We ran r²SCAN on the (11$\bar{2}$0) surface of LiSbO$_3$ (lithium antimonate) [R$\bar{3}$, No. 148] (10.4 Å film) and found that its average nearest-neighbour interatomic distance is 1.957 Å, its slab thickness between the outermost nuclei is 9.964 Å and its shortest interatomic distance is 1.861 Å.
When the In$_4$NP$_3$(11$\bar{2}$0) surface [R3m, No. 160] (6.1 Å film) is calculated with GGA-PBE, the average nearest-neighbour interatomic distance is 2.397 Å, the slab thickness between the outermost nuclei is 4.762 Å and the shortest interatomic distance is 2.097 Å.